- Cr2Mn(0001) slab (No. 164), film thickness 12.2 Å: BLYP (remark: doubtful: it includes the strain energy of another functional's geometry) surface energy 2.42 J/m²
- Ti3Ru2Sn3 (P-62m): AM05 (remark: doubtful: it includes the strain energy of another functional's geometry) formation energy -0.42 eV per atom
- URuGa (No. 157), neutral ruthenium vacancy (V_Ru) (next to 3 Ga and 6 U), periodic cell with 27 atoms: LDA density of states within about 0.4 eV of the Fermi level 1.565 states/eV per atom, largest spin moment on one atom 0.000 μB
- V5Si (Cmmm), (100) surface, 8.1 Å film: r2SCAN+D3(BJ) work function 4.91 eV
- Mg4IrPdGe2 (No. 187), neutral germanium vacancy (V_Ge) (next to 3 Ir), periodic cell with 32 atoms: HSE06 density of states within about 0.4 eV of the Fermi level 0.256 states/eV per atom
- WSTe, indium-on-tungsten substitution (In_W) (6-fold site) in a sheet, substituted fraction x = 1/12: r²SCAN substitution energy 2.90 eV
- ScNbB3 (No. 63), neutral boron vacancy (V_B) (site 1 of 3), 50-atom simulation cell, with respect to the elemental phases: SevenNet-0 (machine-learned potential) formation energy 2.06 eV
- pyroxene SrCoGe2O6(001) slab, film thickness 5.3 Å: HSE06 surface energy 0.99 J/m²
- In3Se2S2(110) slab (No. 12), film thickness 7.4 Å: BEEF-vdW (remark: doubtful: it includes the strain energy of another functional's geometry) surface energy 0.43 J/m²
- Pd2InSb(001) slab (No. 14), film thickness 6.1 Å: r²SCAN density of states within about 0.2 eV of the Fermi level 0.329 states/eV per atom
- CrPdAu2 (No. 123): LDA net magnetic moment 1.04 μB per atom
- Mo4S2Te3Se3 (Pm): DD-r2SCANH calculated band gap 0.99 eV
- PtCu6 (No. 166): MS-PBEl calculated band gap 0.00 eV
- LuCuZnAs2 (P3m1), (11-20) surface, 4.0 Å film: PBEsol surface energy 0.81 J/m²
- Ba2PbB6O12 (R-3), neutral Pb-on-Ba antisite, 42-atom cell, from the pure elements: r2SCAN+rVV10 formation energy 4.80 eV
- BaPd2Sb2, (100) film, about 7 Å thick, with Pt for the outermost Pd: HSEsol (remark: doubtful) work function 3.87 eV